DFT results

With r²SCAN, we obtain for MnFe₃B₄(111) in Pmm2 (terminated by 2 B, with 2 Fe beneath and, on the other side, terminated by 2 B, with MnFe beneath) a γ_avg of 2.23 J m-2 and an average isotropic surface stress (positive = tensile) of 4.2 N/m. With r²SCAN, we obtain for ScHf₂Fe₃(100) in P4/mmm (terminated by 3 Fe, with ScHf₂ beneath and, on the other side, ScHf₂-terminated, with 3 Fe beneath) a γ_avg of 2.96 J m-2 and an average isotropic surface stress (positive = tensile) of 1.1 N/m. Calculations on Zn₂GeSiN₄(110) in I4̄ (N-terminated, with ZnGe beneath and, on the other side, N-terminated, with ZnSi beneath) with r²SCAN yield a γ_avg of 2.12 J m-2, an occupied surface-state energy relative to the VBM of 0.47 eV, a lowest empty surface level below the bottom of the conduction band of 0.29 eV and an average isotropic surface stress (positive = tensile) of -0.2 N/m. With r²SCAN, we obtain for L21 Ni₂MnSb(111) (Ni-terminated, with Sb beneath and, on the other side, Mn-terminated, with Ni beneath) a γ_avg of 1.34 J m-2 and an average isotropic surface stress (positive = tensile) of 1.1 N/m. With r²SCAN, we obtain for γ-Si₃N₄(311) in Fd3̄m (terminated by 2 N (out of 3 N), with N beneath and, on the other side, terminated by N (out of 3 N), with Si beneath) a γ_avg of 3.26 J m-2 and an average isotropic surface stress (positive = tensile) of 0.7 N/m. Measurements on Si3N4 (phase not stated) find a mean surface energy of 1.8 J/m² (clean powder). With r²SCAN, we obtain for In₃GaO₆(332) in Ia3̄ (terminated by O (out of In₂O₂), with half a plane of In₂O₂, In₄O₆ (out of In₄O₈) and O beneath and, on the other side, terminated by 2 O (out of In₄O₈), with O, half a plane of In₂O₂, 2 Ga, In₂O (out of In₂O₂) and O beneath) a γ_avg of 1.10 J m-2, an occupied surface-state energy relative to the VBM of 0.51 eV and an average isotropic surface stress (positive = tensile) of 1.7 N/m. Calculations on Sb₁₇S₂₇(001) in P1 (terminated by 2 S (out of 3 S), with 3 Sb beneath and, on the other side, terminated by S (out of 3 S), with Sb beneath) with r2SCAN+rVV10 yield a γ_avg of 0.28 J m-2 and an average isotropic surface stress (positive = tensile) of -0.1 N/m. Calculations on AgAuP₃(111) in C2/m (Ag-terminated, with P beneath and, on the other side, P-terminated, with P and Au beneath) with r²SCAN yield a γ_avg of 0.62 J m-2 and an average isotropic surface stress (positive = tensile) of 0.5 N/m. Calculations on the (11-20) surface of HgO in P3221 (ending in O over 2 Hg and, on the other side, ending in HgO2 over 2 Hg) with r2SCAN+rVV10 yield a γ_avg of 0.54 J m-2, an occupied surface-state energy relative to the VBM of 0.18 eV and an average isotropic surface stress (positive = tensile) of 0.1 N/m. Calculations on MgAgAs-type ScAuSn(311) (terminated by half a plane of Au, with Sn beneath and, on the other side, terminated by half a plane of Au, with Sc beneath) with r²SCAN yield a γ_avg of 1.52 J m-2 and an average isotropic surface stress (positive = tensile) of 0.5 N/m. Calculations on Sr₂Pd₂Ge(111) in Fdd2 (SrPd-terminated, with Sr beneath and, on the other side, Sr-terminated, with Ge beneath) with r²SCAN yield a γ_avg of 0.77 J m-2 and an average isotropic surface stress (positive = tensile) of 1.2 N/m. With r²SCAN, we obtain for MgAl₂O₄(011̄1) in P3m1 (terminated by 2 Mg (out of Mg₂Al), with 6 O (out of 9 O) and 3 O beneath and, on the other side, terminated by 3 O (out of 9 O), with Al (out of Mg₂Al) and 3 Al beneath) a γ_avg of 2.40 J m-2 and an average isotropic surface stress (positive = tensile) of 0.1 N/m. In experiments on MgAl2O4 (spinel, Fd-3m), the mean surface energy is 1.8 J/m² (surface enthalpy, average over faces, derived indirectly, oxide melt solution calorimetry). With r²SCAN, we obtain for the (210) surface of cubic SrHfO3 in Pm-3m (ending in HfO2 over SrO and, on the other side, ending in SrO over HfO2) a γ_avg of 1.47 J m-2, an occupied surface-state energy relative to the VBM of 0.35 eV, a lowest empty surface level below the bottom of the conduction band of 1.14 eV and an average isotropic surface stress (positive = tensile) of 2.0 N/m. With r²SCAN, we obtain for L21 Fe₂NbAl(100) (terminated by 2 Fe, with NbAl beneath and, on the other side, NbAl-terminated, with 2 Fe beneath) a γ_avg of 3.56 J m-2 and an average isotropic surface stress (positive = tensile) of 3.8 N/m. With r²SCAN, we obtain for MgCu₄In(111) in F4̄3m (terminated by 3 Cu, with In beneath and, on the other side, Mg-terminated, with Cu beneath) a γ_avg of 1.35 J m-2 and an average isotropic surface stress (positive = tensile) of 0.3 N/m. With r²SCAN, we obtain for cubic Laves phase ScCo₂(100) (Sc-terminated, with 2 Co beneath and, on the other side, terminated by 2 Co, with Sc beneath) a γ_avg of 2.19 J m-2 and an average isotropic surface stress (positive = tensile) of 2.2 N/m. With r²SCAN, we obtain for BaAg₂Sn₂(001) in I4/mmm (Sn-terminated, with 2 Ag beneath and, on the other side, Ba-terminated, with Sn beneath) a γ_avg of 0.81 J m-2 and an average isotropic surface stress (positive = tensile) of -0.2 N/m. With r²SCAN, we obtain for TiPdGe(101̄0) in P6̄2m (Pd-terminated, with Ge beneath and, on the other side, TiPdGe-terminated, with Pd beneath) a γ_avg of 1.79 J m-2 and an average isotropic surface stress (positive = tensile) of 2.6 N/m. Calculations on anti-bixbyite Mg₃P₂(211) (Mg₂P₂-terminated, with MgP beneath and, on the other side, MgP-terminated, with 3 Mg beneath) with r²SCAN yield a γ_avg of 1.10 J m-2 and an average isotropic surface stress (positive = tensile) of 0.1 N/m. Calculations on Ca₂Ir₅B₄(001) in Fmmm (terminated by 2 B, with Ca beneath and, on the other side, terminated by 3 Ir, with 2 B beneath) with r²SCAN yield a γ_avg of 2.49 J m-2 and an average isotropic surface stress (positive = tensile) of 1.8 N/m. With r²SCAN, we obtain for Mn₅SiB₂(110) in I4/mcm (terminated by 2 Mn, with Mn₂Si₂ beneath and, on the other side, B-terminated, with Mn₄B₂ beneath) a γ_avg of 2.59 J m-2 and an average isotropic surface stress (positive = tensile) of 0.7 N/m. With r²SCAN, we obtain for W₃Mo(101) in Immm (W-terminated, with W and Mo beneath and, on the other side, W-terminated, with Mo beneath) a γ_avg of 3.91 J m-2 and an average isotropic surface stress (positive = tensile) of 3.5 N/m. With r²SCAN, we obtain for BaCa(O₂)₂(001) in P1̄ (terminated by half a plane of O, with Ba beneath and, on the other side, terminated by half a plane of O, with CaO₂ beneath) a γ_avg of 0.66 J m-2, an occupied surface-state energy relative to the VBM of 0.50 eV and an average isotropic surface stress (positive = tensile) of 0.4 N/m. With r²SCAN, we obtain for TiW₇(100) in Im3̄m (terminated by 4 W, with TiW₃ beneath and, on the other side, TiW₃-terminated, with 4 W beneath) a γ_avg of 4.18 J m-2 and an average isotropic surface stress (positive = tensile) of 2.6 N/m. With r²SCAN, we obtain for CsCl-type RhAl(111) (Al-terminated, with Rh beneath and, on the other side, Rh-terminated, with Al beneath) a γ_avg of 2.46 J m-2 and an average isotropic surface stress (positive = tensile) of 2.5 N/m. With r2SCAN+rVV10, we obtain for In₃Se₂(111) in Fdd2 (In-terminated, with In and Se beneath and, on the other side, In-terminated, with Se and In beneath) a γ_avg of 0.43 J m-2 and an average isotropic surface stress (positive = tensile) of -0.4 N/m. With r²SCAN, we obtain for the (110) surface of Ir2NiSi in I4/mcm (ending in 2 Ni over Ir and, on the other side, ending in Ir over Ir2Si2) a γ_avg of 2.83 J m-2 and an average isotropic surface stress (positive = tensile) of 1.4 N/m. Calculations on LaMgPdGe₂(101) in I4̄m2 (terminated by half a plane of La, with Mg beneath and, on the other side, terminated by half a plane of La, with Pd beneath) with r²SCAN yield a γ_avg of 1.31 J m-2 and an average isotropic surface stress (positive = tensile) of 0.6 N/m. With r²SCAN, we obtain for ErPt₂Si₂(001) in P4/nmm (Pt-terminated, with 2 Si beneath and, on the other side, Er-terminated, with Si beneath) a γ_avg of 1.92 J m-2 and an average isotropic surface stress (positive = tensile) of 1.2 N/m. With r²SCAN, we obtain for Ag₂Ga₂Se₃S(001) in C2 (Se-terminated, with Ga beneath and, on the other side, Ag-terminated, with Se beneath) a γ_avg of 0.39 J m-2 and an average isotropic surface stress (positive = tensile) of 0.1 N/m. With r²SCAN, we obtain for Li(O₂)₄(011̄2) in R3̄m (terminated by half a plane of O, with half a plane of O and 2 O beneath) a γ_avg of 0.23 J m-2 and an average isotropic surface stress (positive = tensile) of 0.3 N/m. With r²SCAN, we obtain for the (100) surface of Sc2CoAl8 in P4/mmm (ending in Sc2CoAl3 over 5 Al and, on the other side, ending in 5 Al over Sc2CoAl3) a γ_avg of 1.64 J m-2 and an average isotropic surface stress (positive = tensile) of 1.6 N/m.